{"formula": "Ba3PtO4", "sg": "I4/mmm", "xc": "MVS", "remark": "doubtful", "directionally averaged hole effective mass (harmonic mean) [m0]": 2.677}
{"formula": "CdMg3ZnS2Te3", "sg": "Cm", "case": "-0.8% biaxial strain in the (001) plane", "xc": "PBEsol+D3", "volume per atom [A^3/atom]": 27.4}
{"formula": "FeAgNi", "sg": "I4mm", "case": "on the lattice of FeRhNi", "xc": "DFT (LDA)", "electronic density of states near the Fermi level (within about 0.2 eV) [states/eV per atom]": 0.892, "Fermi-surface average of v_F [10⁵ m/s]": 3.178, "spin polarization near E_F [%]": -64.24, "largest single-site spin moment (m_max) [μ_B]": 2.484}
{"formula": "InGa4As2P3", "sg": "R3m", "xc": "TASK", "directionally averaged hole effective mass (harmonic mean) [m0]": 0.227}
{"formula": "BaMgAlSn2", "sg": "I-4m2", "case": "+2.25% [001]/[100] shear strain", "xc": "DFT (r2SCAN)", "wavenumber of the lowest-lying optical phonon at the Brillouin zone centre (negative if imaginary) [cm⁻¹]": 45.24}
{"formula": "SrCdSi", "sg": "P63/mmc", "case": "on the lattice of SrAgSi", "xc": "optPBE-vdW", "remark": "without LO-TO splitting", "maximum zone-center phonon frequency (no LO-TO splitting) [cm⁻¹]": 308}
{"formula": "O1-nickel dioxide", "xc": "PBEsol+DMFT", "largest long-lived d-shell local moment in the paramagnetic state [μ_B]": 0.024, "max. d-shell μ_inst [μ_B]": 1.212}
{"formula": "hafnium disulfide (HfS2)", "sg": "Fd-3m", "xc": "rVV10", "total energy relative to the octahedrally coordinated 1T polytype [meV/atom]": 9.82}
{"formula": "Fe4Al3GaGe4", "sg": "I4mm", "xc": "hybrid DFT (HSE06)", "volume per atom [A^3/atom]": 14.0}
{"formula": "C54 titanium digermanide", "case": "+1% (001) biaxial strain", "xc": "PET-MAD-S 1.6 (machine-learned potential)", "wavenumber of the lowest-lying optical phonon at the Brillouin zone centre (negative if imaginary) [cm⁻¹]": 74.33}
{"formula": "AlBP2", "sg": "Pmn21", "case": "uniaxial strain ε = +1.5% along [100]", "xc": "PET-OMat-S (machine-learned potential)", "strain energy E_s [meV/atom]": 2.004, "uniaxial normal stress (compression negative) [GPa]": 2.681}
{"formula": "Cu4Hg2SiGeS8", "sg": "Pm", "xc": "vdW-DF3-opt2", "remark": "doubtful: it includes the strain energy of another functional's geometry", "mixing enthalpy with respect to Pmn21 Cu2HgSiS4 and Pmn21 Cu2HgGeS4 [meV/atom]": 0.739}